First-principles data

| Compound | Space group | System | Functional | Remark | Result |
|---|---|---|---|---|---|
| BiAu4Pd4 | C2/m | - | DFT-r2SCAN | - | volume 17 Å³/atom |
| Au2Sb | P6_3/mmc | (11-20) facet, 6.2 Å thick film | DFT-PBEsol | - | surface energy 0.9 J/m2 |
| Al2InP2As | Cm | (010) facet, 10.0 Å thick film | LAK | doubtful: it includes the strain energy of another functional's geometry | surface energy 0.9 J/m2 |
| AlCo3Zr2 | P6_3/mmc | (10-10) facet, 8.7 Å thick film | DFT-HSE06 | - | work function 3.7 eV |